Crystal, Space group, Case, Functional, Result
C7Nb3Ta4, R-3m, +2% (0001) biaxial strain, PET-OMat-S (machine-learned potential), "energy relative to the unstrained cell 13.67 meV/atom; mean in-plane stress, positive in tension 9.628 GPa"
ordered AlTe0.5Se0.5, P-6m2, -, r2SCAN+D4, volume 28.3 Å³/atom
Mg2WGeO6, R3, -, r2SCAN, theoretical band gap 2.08 eV
cubic perovskite cesium cadmium fluoride, -, +1% (001) biaxial strain, r2SCAN, "energy relative to the unstrained cell 1.087 meV/atom; mean in-plane stress, positive in tension 1.276 GPa"